## Co2Fe2NbZr (Imm2, #44)
mBEEF results
remark: doubtful: it includes the strain energy of another functional's geometry
alloy formation enthalpy from the F-43m parent compounds ZrNbCo4 and ZrNbFe4: -16.99 meV/atom

## CoFe3NbZr (R3m, #160)
mBEEF results
remark: not the ground state; doubtful: it includes the strain energy of another functional's geometry
alloy formation enthalpy from the F-43m parent compounds ZrNbCo4 and ZrNbFe4: 6.316 meV/atom